1. atomic oxygen on the Al monolayer supported on Re(0001) at a strain of +2%: BEEF-vdW (VASP) E<sub>ads</sub>(O) at 1/4 ML -4.46 eV, differential O adsorption energy from 1/4 to 1/2 ML -4.21 eV, incremental adsorption energy of O from 1/2 to 1 ML coverage -4.83 eV, ΔWF at 1/4 ML coverage 0.55 eV
2. O on Ag(111) under +5% strain: BEEF-vdW (Quantum ESPRESSO) E<sub>ads</sub>(O) at 1/4 ML -0.348 eV, ΔWF at 1/4 ML coverage 0.97 eV
3. oxygen on Ru(0001) at +9% strain: r2SCAN (VASP, four layers) E<sub>ads</sub>(O) at 1/4 ML -3.37 eV, differential O adsorption energy from 1/4 to 1/2 ML -2.64 eV, incremental adsorption energy of O from 1/2 to 1 ML coverage -2.24 eV, ν(O–surface) at 1/4 ML coverage 398 1/cm
4. atomic oxygen on the Tc monolayer supported on Pt(111) at a strain of +2.4%: PET-MAD (a learned potential) E<sub>ads</sub>(O) at 1/4 ML -5.02 eV, differential O adsorption energy from 1/4 to 1/2 ML -4.57 eV, incremental adsorption energy of O from 1/2 to 1 ML coverage -3.85 eV, ν(O–surface) at 1/4 ML coverage 487 1/cm
5. oxygen on a monolayer of Hf on Pt(111) at +7% strain: PET-MAD (a learned potential) E<sub>ads</sub>(O) at 1/4 ML -7.17 eV, differential O adsorption energy from 1/4 to 1/2 ML -6.49 eV, incremental adsorption energy of O from 1/2 to 1 ML coverage -6.56 eV, ν(O–surface) at 1/4 ML coverage 487 1/cm
6. chemisorbed oxygen on two monolayers of Ir on Ni(111) at +7% strain: PET-MAD (a learned potential) E<sub>ads</sub>(O) at 1/4 ML -2.66 eV, differential O adsorption energy from 1/4 to 1/2 ML -2.24 eV, incremental adsorption energy of O from 1/2 to 1 ML coverage -0.601 eV, ν(O–surface) at 1/4 ML coverage 555 1/cm
7. O* on the Ni monolayer of Ni/Co/Ru(0001) with -2.5% applied strain: BEEF-vdW (Quantum ESPRESSO) E<sub>ads</sub>(O) at 1/4 ML -2.16 eV, differential O adsorption energy from 1/4 to 1/2 ML -1.51 eV, incremental adsorption energy of O from 1/2 to 1 ML coverage -0.192 eV, ν(O–surface) at 1/4 ML coverage 388 1/cm
8. O adlayer on a monolayer Mo film on the Re(0001) substrate: r2SCAN (VASP, four layers) E<sub>ads</sub>(O) at 1/4 ML -4.54 eV, differential O adsorption energy from 1/4 to 1/2 ML -4.41 eV, ΔWF at 1/4 ML coverage -0.11 eV, ν(O–surface) at 1/4 ML coverage 528 1/cm
9. O on Ir(111) under +3.5% strain: HSE06 (VASP) E<sub>ads</sub>(O) at 1/4 ML -1.60 eV, differential O adsorption energy from 1/4 to 1/2 ML -1.09 eV, incremental adsorption energy of O from 1/2 to 1 ML coverage -0.852 eV, ΔWF at 1/4 ML coverage 0.10 eV
10. O on Y(0001) under -2.5% strain: PET-MAD (a learned potential) E<sub>ads</sub>(O) at 1/4 ML -7.24 eV, differential O adsorption energy from 1/4 to 1/2 ML -7.10 eV, incremental adsorption energy of O from 1/2 to 1 ML coverage -7.34 eV, ν(O–surface) at 1/4 ML coverage 365 1/cm
11. atomic oxygen on the Ti monolayer supported on Ir(111) at a strain of +3%: r2SCAN (our DFT code) E<sub>ads</sub>(O) at 1/4 ML -6.86 eV, differential O adsorption energy from 1/4 to 1/2 ML -5.77 eV, incremental adsorption energy of O from 1/2 to 1 ML coverage -5.33 eV, ΔWF at 1/4 ML coverage 0.30 eV, ν(O–surface) at 1/4 ML coverage 498 1/cm
12. O adlayer on a monolayer Zn film on the Re(0001) substrate: RPA (GPAW) E<sub>ads</sub>(O) at 1/4 ML -2.09 eV, differential O adsorption energy from 1/4 to 1/2 ML -1.83 eV, incremental adsorption energy of O from 1/2 to 1 ML coverage 0.305 eV
13. O on Ti(0001) under +1% strain: r2SCAN (our DFT code, free layers: 2, k points: 12, layers: 4) E<sub>ads</sub>(O) at 1/4 ML -6.41 eV, ΔWF at 1/4 ML coverage -0.28 eV
14. O on Os(0001) under +8% strain: PET-MAD (a learned potential) E<sub>ads</sub>(O) at 1/4 ML -4.15 eV, differential O adsorption energy from 1/4 to 1/2 ML -3.51 eV, incremental adsorption energy of O from 1/2 to 1 ML coverage -2.85 eV, ν(O–surface) at 1/4 ML coverage 439 1/cm
15. O* on the Re monolayer of Re/Pt/Pd(111) with -4% applied strain: PET-MAD (a learned potential) E<sub>ads</sub>(O) at 1/4 ML -4.11 eV, differential O adsorption energy from 1/4 to 1/2 ML -3.92 eV, incremental adsorption energy of O from 1/2 to 1 ML coverage -3.68 eV, ν(O–surface) at 1/4 ML coverage 568 1/cm
16. atomic oxygen on the Ni monolayer supported on Ru(0001) at a strain of -3.5%: the mean of r2SCAN and BEEF-vdW E<sub>ads</sub>(O) at 1/4 ML -2.56 eV, differential O adsorption energy from 1/4 to 1/2 ML -1.91 eV, incremental adsorption energy of O from 1/2 to 1 ML coverage -0.486 eV, ΔWF at 1/4 ML coverage 0.78 eV, ν(O–surface) at 1/4 ML coverage 458 1/cm, ΔE for exchanging the top two layers in the presence of oxygen 0.17 eV/atom
17. O adlayer on a monolayer W film on the Re(0001) substrate: PET-MAD (a learned potential) E<sub>ads</sub>(O) at 1/4 ML -5.71 eV, differential O adsorption energy from 1/4 to 1/2 ML -5.46 eV, incremental adsorption energy of O from 1/2 to 1 ML coverage -4.85 eV, ν(O–surface) at 1/4 ML coverage 542 1/cm
18. O on Re(0001) under +1% strain: PET-MAD (a learned potential) E<sub>ads</sub>(O) at 1/4 ML -4.99 eV, differential O adsorption energy from 1/4 to 1/2 ML -4.81 eV, incremental adsorption energy of O from 1/2 to 1 ML coverage -3.88 eV, ν(O–surface) at 1/4 ML coverage 533 1/cm
19. O on Co(0001) under +4% strain: r2SCAN (VASP, free layers: 2, k points: 12, layers: 4) E<sub>ads</sub>(O) at 1/4 ML -2.93 eV, differential O adsorption energy from 1/4 to 1/2 ML -2.16 eV, incremental adsorption energy of O from 1/2 to 1 ML coverage -1.29 eV, ΔWF at 1/4 ML coverage 0.51 eV
20. O/Al/Rh/Al(111) at -4.5% strain: PET-MAD (a learned potential) E<sub>ads</sub>(O) at 1/4 ML -5.14 eV, differential O adsorption energy from 1/4 to 1/2 ML -5.59 eV, incremental adsorption energy of O from 1/2 to 1 ML coverage -6.03 eV, ν(O–surface) at 1/4 ML coverage 476 1/cm
21. O on Mo(110) under -2% strain: the mean of r2SCAN and BEEF-vdW E<sub>ads</sub>(O) at 1/4 ML -4.22 eV, differential O adsorption energy from 1/4 to 1/2 ML -3.86 eV, incremental adsorption energy of O from 1/2 to 1 ML coverage -3.30 eV, ΔWF at 1/4 ML coverage 0.05 eV, ΔE for exchanging the top two layers in the presence of oxygen 0.00 eV/atom
22. atomic oxygen on the Li monolayer supported on Ag(111) at a strain of -4%: PET-MAD (a learned potential) E<sub>ads</sub>(O) at 1/4 ML -6.10 eV, differential O adsorption energy from 1/4 to 1/2 ML -4.15 eV, incremental adsorption energy of O from 1/2 to 1 ML coverage -1.36 eV, ν(O–surface) at 1/4 ML coverage 513 1/cm
23. O adlayer on a monolayer Au film on the Pt(111) substrate: PET-MAD (a learned potential) E<sub>ads</sub>(O) at 1/4 ML -0.492 eV, differential O adsorption energy from 1/4 to 1/2 ML 0.354 eV, incremental adsorption energy of O from 1/2 to 1 ML coverage 1.35 eV, ν(O–surface) at 1/4 ML coverage 424 1/cm
24. O on V(110) under +5% strain: BEEF-vdW (Quantum ESPRESSO, free layers: 2, layers: 4) E<sub>ads</sub>(O) at 1/4 ML -5.15 eV, ΔWF at 1/4 ML coverage 0.03 eV